Computed values

monoclinic SrC2(111), outermost layer C, subsurface Sr, from the bulk band edges by HSE06 => ionization potential (IP) 6.14 eV
Ba3Rh(CN)3 (P63/m), (0001) surface, ending in Ba3Rh(CN)3 over Ba3Rh(CN)3, from the bulk band edges by r2SCAN => ionization potential (IP) 2.41 eV
Ba2YTaO6 (Fm-3m), (111) surface, ending in half a plane of Y over BaO3, from the bulk band edges by HSE06 => ionization potential (IP) 3.73 eV
wurtzite-stannite Cu2HgSiSe4(010), outermost layer 2 Se, subsurface 2 Cu, from the bulk band edges by r2SCAN => ionization potential (IP) 4.96 eV
triclinic Sr3Al4O9(100) (#2), outermost layer O, subsurface Sr, from the bulk band edges by r2SCAN => ionization potential (IP) 5.45 eV
triclinic ordered Ba0.75Sr0.25MoO4(001) (#1), outermost layer Ba, subsurface O and O, from the bulk band edges by r2SCAN => ionization potential (IP) 5.75 eV
monoclinic Y4TiO4Se4(20-1) (#12), outermost layer Se, subsurface Y, from the bulk band edges by HSE06 => ionization potential (IP) 6.10 eV
monoclinic Sm2SCl4(311) (#15), outermost layer 2 Cl, subsurface SCl, from the bulk band edges by HSE06 (remark: 4f levels left out) => ionization potential (IP) 7.94 eV